DFT results

Within HSE12s, a (001) thin film of Mg2Pd4Sn3 (thickness ≈ 9 Å, indexed as {0001} in the underlying hexagonal cell, Ga substituted for the outermost Sn) is found to have a calculated bandgap of 0.00 eV.